Calculations on CaZn2IrO6 (C2/c) with r²SCAN shifted to the HSE06 gap yield a b-axis refractive index at 589 nm of 3.48, an index of refraction at 27° to the a-axis for a wavelength of 589 nm of 3.57 and a n at 589 nm along the indicatrix axis 21° from the crystallographic c axis of 3.86.
Calculations on KCeAgSe3 (P21/m) with r²SCAN+rVV10 shifted to the HSE06 gap yield an index of refraction at 37° to the a-axis for a wavelength of 589 nm of 2.69, a n at 589 nm along the indicatrix axis 52° from the crystallographic c axis of 3.22 and a b-axis refractive index at 589 nm of 3.25.